clean Si(001) 2×1, reaction SiH2(g) → SiH2* (addition to dangling bonds; the Si atom bridges the two sites) at neighbouring atoms of two dimers in one row (bare Si and bare Si), 2.36 nm² cell by r2SCAN+rVV10 (remark: a structure isn't fully relaxed) -> zero-point energy correction to the transition-state energy relative to the separated reactants 0.12 eV
low-cristobalite SiO2(101) with 4.9 single silanol groups per square nanometre, reaction O-Hf(C5H5)(NMe2)2* + O3 → O-Hf(C5H5)(NMe2)(NMeCH2-OOOH)* (oxidant's insertion; following O-H* + HfCp(NMe2)3 → O-Hf(C5H5)(NMe2)2* + HNMe2; the grafted Hf is bonded to one O of the surface), 1.63 nm² cell by r2SCAN+rVV10 -> zero-point energy correction to the transition-state energy relative to the separated reactants -0.03 eV, zero-point vibrational contribution to the energy of reaction, with the separated reactants as the zero of energy and the product as the final state 0.15 eV
phosphosilicate glass with one P to eight Si (modelled as Si32P4O74), reaction Si-O + NH3 → Si-NH2 + H-O of one molecule with one Si-O bond, at one 1.65 Å bond picked for a low transition state, with the attacked Si bonded to 4 O, and the leaving O to 1 P and 1 Si at an angle of 153° to the bond by r2SCAN+rVV10 (remark: the glass is a bond-switching model; the highest of 2 saddles; rough, as the saddle's unstable mode wasn't resolved) -> transition-state ΔZPE with respect to the free molecule and the bare glass 0.07 eV
Si27C18O45H54 supercell representing low-k OSG (SiCOH) with 2 terminal methyls per 3 Si, reaction Si-O + HBr → Si-Br + H-O of one molecule with one Si-O bond, at one 1.65 Å bond picked for a low transition state, with the attacked Si bonded to 3 O and 1 C, and the leaving O to 2 Si at an angle of 127° to the bond by r2SCAN+rVV10 (remark: the glass is a bond-switching model; rough, as the saddle's unstable mode wasn't resolved) -> transition-state ΔZPE with respect to the free molecule and the bare glass 0.12 eV